| compound | functional | remark | result |
|---|---|---|---|
| tetragonal Sn(101)/high-temperature BaSiO₃(001) interface, coincidence cell 2 | r²SCAN+rVV10 | - | shortest interfacial contact distance 2.24 Å; interfacial dipole 2.00 eV |
| thortveitite-type Y₂Si₂O₇(111) with a Sb(0001) overlayer | r²SCAN+rVV10 with HSE06 band edges | - | Schottky barrier height for electrons 3.40 eV |
| hexagonal NbB₂(0001)/face-centered cubic Rh(111) interface | r²SCAN+rVV10 | - | ideal work of separation 6.03 J/m2; shortest interfacial contact distance 2.44 Å; Φ(film) − Φ(substrate) -0.600 eV |
| orthorhombic ScSi(001)/rhombohedral AlF₃(011̄2) interface | r²SCAN+rVV10 | this method failed a lab check: work of separation | ideal work of separation 0.826 J/m2 |